Calculated properties

When the reaction O-H* + Si2H6 → O-SiH3* + SiH4 on amorphous Si2N2O with 1.7 NH2, 3.4 OH and 3.4 NH per nm² (1.18 nm² cell) is calculated with r2SCAN+rVV10 (remark: not checked against measurements; its edge-sharing tetrahedra may be unusually reactive; one patch of a glass that a learned potential made; the slab has a lower form), the reaction energy before product desorption, relative to the separated reactants is -1.26 eV, the reaction energy to the fully separated products, referenced to the separated reactants is -1.03 eV and the product desorption energy is 0.24 eV.
We ran ωB97M-V//r2SCAN+rVV10 on the etch step (*Ge)2(*SiH)GeF + HF(g) → (*Ge)(*SiH)GeF2 + *GeH (HF breaking the Ge-Ge back bond) on Si0.5Ge0.5(100)-(2×1), with one H on each dimer atom (1.22 nm² cell) (remark: not checked against measurements; one random arrangement of the alloy) and found that its adsorption energy before reaction (negative if bound) is -0.53 eV and its energy change from the separated reactants to the product is -0.02 eV.
When an O atom (bonded to 2 In and 1 Ga; 3.69 Å from the defect) at an O vacancy holding one H (charge -1; as H on metal; the missing O was bonded to 2 In and 1 Ga; nearest metals Ga at 1.6 Å, In at 1.9 Å, In at 2.3 Å, In at 3.2 Å and Zn at 3.3 Å) in amorphous mixed oxide of indium, gallium and zinc in the atomic proportions 1:2:1 is calculated with HSE06 on r2SCAN geometries (remark: such values missed their lab check; a learned potential made the glass; metals trap two of the electrons, and in HSE06 such forms are almost never as stable as charge +1), the ¹⁷O quadrupole coupling C_Q (eQV_zz/h) is 5.01 MHz.
We ran CCSD(T)//ωB97X-D3(BJ) on the gas-phase dissociative electron attachment e⁻ + NEt3 → NEt2⁻ + C2H5 (parent molecule: triethylamine) (remark: not checked against measurements) and found that its thermodynamic threshold energy at 0 K is 2.45 eV.